Simulation summary

PBE gives LiAsF₆ in R3̄ (ε_biax = +2% in the (101̄0) plane) a strain energy E_s of 0.416 meV per atom and a direction-averaged in-plane stress σ_ip (positive for tension) of 0.925 GPa.

PET-OMat-S (machine-learned potential) predicts that ZrTi7N4 in Cm (-1% biaxial strain in the (001) plane) has a strain energy E_s of 1.300 meV per atom and a direction-averaged in-plane stress σ_ip (positive for tension) of -2.998 GPa.

PBEsol predicts that TiZrPb₂O₆ in Pmm2 (ε_biax = +0.5% in the (010) plane) has a strain energy E_s of 0.407 meV per atom and a direction-averaged in-plane stress σ_ip (positive for tension) of 0.945 GPa.

PBEsol predicts that NbTaK₂O₆ in P4/mmm (ε_biax = +1% in the (001) plane) has a strain energy E_s of 3.397 meV per atom and a direction-averaged in-plane stress σ_ip (positive for tension) of 4.544 GPa.

PET-OMAD-S (machine-learned potential) predicts that a 2D sheet of SnZrSe₄ (uniaxially strained by -0.5% along a shortest lattice vector) has a strain energy E_s of 0.184 meV per atom and a uniaxial stress as force per unit width (positive for tension) of -0.288 N/m.

LDA gives Mo₄SSeTe₆ in P3m1 (ε_biax = -0.8% in the (0001) plane) a strain energy E_s of 1.901 meV per atom and a direction-averaged in-plane stress σ_ip (positive for tension) of -1.552 GPa.

MACE-MPA-0 (machine-learned potential) gives Mo₆BaS₈ in R3̄ (ε_biax = -0.5% in the (0001) plane) a strain energy E_s of 0.258 meV per atom and a direction-averaged in-plane stress σ_ip (positive for tension) of -0.428 GPa.

PBEsol predicts that Ti₂Si₃C₅ in R3m (under uniaxial strain of -0.8% in the [11̄00] direction) has a strain energy E_s of 0.744 meV per atom and an axial stress under uniaxial loading (tensile positive) of -2.566 GPa.